{"formula": "indium gallium oxide (amorphous, 1 In per 2 Ga)", "case": "O atom (of a hydroxyl; neighbours Ga at 1.88 Å (which has 5 O), Ga at 1.88 Å (5 O); H at 0.977 Å; 0.98 Å from the defect) at interstitial H (charge -1; as a hydroxyl; nearest metals Ga at 2.4 Å, Ga at 2.4 Å, Ga at 2.5 Å, In at 2.6 Å and Ga at 3.1 Å)", "xc": "r²SCAN", "remark": "such values missed their lab check; a learned potential made the glass; metals trap two of the electrons, and in HSE06 such forms are almost never as stable as charge +1; includes a lasting rearrangement of the glass", "¹⁷O quadrupole coupling C_Q (eQV_zz/h) [MHz]": 6.86, "η (EFG)": 0.78}